r2SCAN meta-GGA run on MgSc2O4 (Fd-3m) finished: volume = 11.9 Å³/atom
r2SCAN meta-GGA run on Ca2CuCoN2 (Pmmm, orthorhombic) finished: volume = 15.0 Å³/atom
r²SCAN+rVV10 run on ScC3Bi4 (P3m1, trigonal) finished: volume = 24.2 Å³/atom
r²SCAN+rVV10 run on Cu2CoSe3 (Cc, monoclinic) finished: volume = 19.9 Å³/atom